{"formula": "LaCa₂GeN", "sg": "P4/mmm, No. 123", "xc": "SevenNet-0 (machine-learned potential)", "elastic constant C44 [GPa]": 34.42, "Poisson's ratio (Hill average)": 0.249, "longitudinal speed of sound in a polycrystal [km/s]": 4.865, "transverse speed of sound in a polycrystal [km/s]": 2.813, "elastic Debye temperature [K]": 325.6}
{"formula": "intermetallic Zr₃CuAuIn", "sg": "Pmma, No. 51", "case": "2 + 2 superlattice", "xc": "PET-MAD-S 1.6 (machine-learned potential)", "formation energy [eV/atom]": -0.33}